First-principles data

crystal  space group  case  theory  result
tetragonal Sc6In2CN  P4/mmm, no. 123  under +2.25% shear between [110] and [001]  r2SCAN meta-GGA  nearest-neighbor distance averaged over all atoms 2.429 Å; d_min(C–first shell) 2.254 Å; maximum first-shell bond length around carbon 2.266 Å
tetragonal HfZrN2O  I4mm, no. 107  using the HfTiN2O cell parameters  HSE06 hybrid DFT  nearest-neighbor distance averaged over all atoms 1.942 Å; mean radius of the first coordination shell around the zirconium site 1.877 Å
GaSbO4  C2/m  +2.25% shear strain between [010] and [001]  r2SCAN meta-GGA  nearest-neighbor distance averaged over all atoms 1.903 Å; d_min(Ga–first shell) 1.819 Å; maximum first-shell bond length around gallium 2.229 Å
trigonal PtRuF6  P312, no. 149  using the NiRuF6 cell parameters  r2SCAN meta-GGA  nearest-neighbor distance averaged over all atoms 1.973 Å; avg. NN distance at the Pt site (6 neighbors) 2.064 Å